Computed values

Ag2HgGeTe2Se2 (space group C2) by r2SCAN+rVV10 → density ρ 6.61 g/cm³, E_hull (compound itself excluded from the hull) 32 meV/atom, cohesive energy of the solid 2.85 eV atom⁻¹
Sc3PbC(310) surface (space group Pm-3m) by r2SCAN+rVV10 → specific surface energy 1.8 J/m^2
CrZrSbO6 (space group P4_2nm) by r2SCAN+U → compression modulus 213 GPa
Sc2Ni3IrSi4 (space group P4mm) by DFT-r2SCAN → E_form -0.8 eV atom⁻¹